Computed values

* hexagonal V$_{4}$GePN$_{2}$ in P-6m2, No. 187: HSE (remark: without LO-TO splitting) highest Γ-point phonon frequency 602 cm^-1
* cubic Ca$_{2}$NiPd in Fm-3m, No. 225, on the lattice of Ca2PtPd: HSE (remark: doubtful: the cells may be in different spin or electronic states, so their differences needn't come from the stated change; without LO-TO splitting) highest Γ-point phonon frequency 208 cm^-1
* rhombohedral NiAuCu$_{2}$ in R3m, No. 160: GGA-PBEsol (remark: without LO-TO splitting) highest Γ-point phonon frequency 270 cm^-1
* MgScTiCSn in Pmmm: r²SCAN (remark: without LO-TO splitting) highest Γ-point phonon frequency 606 cm^-1
* rhombohedral Pb$_{5}$Ge$_{2}$S$_{5}$Se$_{2}$ in R3m, No. 160: MACE-MPA-0 (machine-learned potential) (remark: without LO-TO splitting) highest Γ-point phonon frequency 260 cm^-1
* monoclinic LuYO$_{3}$ in P2$_{1}$/m, No. 11, on the lattice of LaYO3: GGA-PBEsol (remark: without LO-TO splitting) highest Γ-point phonon frequency 545 cm^-1
* monoclinic ordered In$_{0.5}$Ga$_{0.5}$S$_{0.75}$Se$_{0.25}$ in Cm, No. 8, +2% biaxial strain in the (100) plane: r²SCAN+D3(BJ) (remark: without LO-TO splitting) highest Γ-point phonon frequency 328 cm^-1
* rhombohedral In$_{6}$AlAs$_{7}$ in R3m, No. 160: GGA-PBEsol (remark: without LO-TO splitting) highest Γ-point phonon frequency 350 cm^-1